We ran PBE0 on Ge<sub>3</sub>Si<sub>3</sub>N<sub>8</sub> in P-6, hexagonal and found that its calculated smallest direct gap is 5.189 eV.

We ran DFT-LDA on LaB<sub>2</sub>O<sub>4</sub>Cl in P-1, triclinic (under an applied pressure of 8 GPa) and found that its calculated smallest direct gap is 5.059 eV.

When α-Ga2O3 in R-3c is calculated with PBE+D3(BJ), the calculated smallest direct gap is 2.929 eV. Experiment gives it a smallest direct gap of 5.3 eV (α (corundum)).

When lanthanum lutetium oxide in P-3m1, trigonal is calculated with mBJ, the calculated smallest direct gap is 5.162 eV. Experiment gives LaLuO3 (perovskite, Pnma) an optical gap of 5.6 eV.